Calculated properties

When tungsten dinitride (#187) is calculated with PBEsol, the VRH shear modulus G is 240.4 GPa, the Young's modulus E in the Hill approximation is 595.0 GPa, the elastic modulus C11 is 616.2 GPa, the elastic modulus C12 is 193.6 GPa, the elastic modulus C13 is 213.7 GPa and the elastic modulus C33 is 1019 GPa.

We ran MACE-MPA-0 (machine-learned potential) on Ge4 Pb1 Si4 Sn3 (#8) and found that its VRH shear modulus G is 23.23 GPa, its Young's modulus E in the Hill approximation is 61.55 GPa, its highest Γ-point phonon frequency of the simulation cell is 356.3 cm^-1, its enthalpy of mixing ΔH_mix from the Cm end members SnGeSi and PbGeSi is 4.055 meV/atom, its polycrystalline Poisson's ratio ν (Hill average) is 0.325 and its polycrystalline longitudinal sound velocity is 4.197 km s⁻¹.

When ordered HfGe0.5Si0.5O4 (#82) is calculated with MACE-MPA-0+D3(BJ) (machine-learned potential), the VRH shear modulus G is 101.8 GPa, the Young's modulus E in the Hill approximation is 266.6 GPa, the elastic modulus C11 is 422.4 GPa, the elastic modulus C12 is 172.8 GPa, the elastic modulus C13 is 146.9 GPa and the elastic modulus C33 is 340.5 GPa.

We ran PET-OMat-S+D3(BJ) (machine-learned potential) on ordered Ga0.375Al0.625Sb0.25As0.75 (#8) and found that its VRH shear modulus G is 36.69 GPa, its Young's modulus E in the Hill approximation is 92.70 GPa, its highest Γ-point phonon frequency of the simulation cell is 366.4 cm^-1, its enthalpy of mixing ΔH_mix from the Cm end members Ga3Al5Sb8 and Ga3Al5As8 is 13.43 meV/atom, its polycrystalline Poisson's ratio ν (Hill average) is 0.263 and its Vickers hardness (empirical model) is 5.541 GPa.

We ran PBEsol on ordered Ge1.5Si1.5N4 (#159) and found that its VRH shear modulus G is 110.1 GPa, its Young's modulus E in the Hill approximation is 279.2 GPa, its elastic modulus C11 is 345.3 GPa and its elastic modulus C12 is 134.7 GPa.

We ran SevenNet-l3i5 (machine-learned potential) on ordered Ga0.8Al0.2P0.8As0.2 (#160) and found that its VRH shear modulus G is 37.71 GPa, its Young's modulus E in the Hill approximation is 96.20 GPa, its elastic modulus C11 is 130.8 GPa, its elastic modulus C12 is 48.33 GPa, its elastic modulus C13 is 37.04 GPa and its elastic modulus C33 is 136.6 GPa.

We ran PET-OMat-S (machine-learned potential) on ScInN2 (P2/m) and found that its VRH shear modulus G is 104.5 GPa, its Young's modulus E in the Hill approximation is 262.2 GPa and its polycrystalline Poisson's ratio ν (Hill average) is 0.254.

We ran PET-OMat-S (machine-learned potential) on Co1 Ni1 Rh2 Ti4 (#123) and found that its VRH shear modulus G is 26.37 GPa, its Young's modulus E in the Hill approximation is 75.19 GPa, its elastic modulus C11 is 181.3 GPa, its elastic modulus C12 is 175.2 GPa, its elastic modulus C13 is 147.3 GPa and its elastic modulus C33 is 210.3 GPa.

We ran EAM (force field) on W14TaMo (I-42m) and found that its VRH shear modulus G is 130.2 GPa, its Young's modulus E in the Hill approximation is 335.5 GPa, its highest Γ-point phonon frequency of the simulation cell is 305.9 cm^-1, its enthalpy of mixing ΔH_mix from the P-4m2 end members W7Mo and W7Ta is -0.214 meV/atom and its polycrystalline Poisson's ratio ν (Hill average) is 0.288.

We ran MACE-MPA-0 (machine-learned potential) on Sc1 Tl9 Y2 (#164) and found that its VRH shear modulus G is 18.32 GPa, its Young's modulus E in the Hill approximation is 48.84 GPa, its elastic modulus C11 is 77.11 GPa, its elastic modulus C12 is 35.87 GPa, its elastic modulus C13 is 32.58 GPa and its elastic modulus C33 is 81.19 GPa.

When ordered HgTe0.5Se0.5 (#115) is calculated with PBE+D4 (remark: doubtful), the VRH shear modulus G is 9.17 GPa, the Young's modulus E in the Hill approximation is 25.70 GPa, the polycrystalline Poisson's ratio ν (Hill average) is 0.402, the polycrystalline longitudinal sound velocity is 2.685 km s⁻¹, the transverse sound velocity vt of the polycrystalline aggregate is 1.089 km s⁻¹ and the Debye characteristic temperature from elastic data is 114.9 K.

We ran PBEsol on Be6 S5 Te1 (#8) and found that its VRH shear modulus G is 60.05 GPa, its Young's modulus E in the Hill approximation is 146.7 GPa, its highest Γ-point phonon frequency of the simulation cell is 599.7 cm^-1, its enthalpy of mixing ΔH_mix from the F-43m end members BeS and BeTe is 50.35 meV/atom, its polycrystalline Poisson's ratio ν (Hill average) is 0.222 and its polycrystalline longitudinal sound velocity is 7.383 km s⁻¹.